DFT results

We ran r²SCAN on HSE06 geometries on the sulfur-nitrogen pair (S_{C}–N_{i}) in 4H-SiC (4H polytype, charge 0, spin 1/2, on the hexagonal site of C, about C1 symmetry, nucleus: C with 4 Si at 1.84 to 1.88 Å, 1.84 Å from the atom with the most spin) (remark: this charge is never the stable one; in a test radical the isotropic part was over 25% off the all-electron value) and found that its ¹³C isotropic hyperfine parameter a_iso is 44.4 MHz and its ¹³C anisotropic hyperfine parameter b (A∥ = a + 2b) is 2.17 MHz.

We ran DD-PBE0 on HSE06 geometries on the germanium-magnesium pair (Ge_{C}–Mg_{C}) in C (Fd-3m, #227) (charge +1, spin 1/2, about Cs symmetry, nucleus: C with 4 C at 1.48 to 1.57 Å, 1.48 Å from the atom with the most spin, mean of 2 alike) and found that its ¹³C isotropic hyperfine parameter a_iso is -11.5 MHz, its ¹³C anisotropic hyperfine parameter b (A∥ = a + 2b) is 2.65 MHz and its spin density integrated over the atom's Voronoi cell is 0.010 electrons.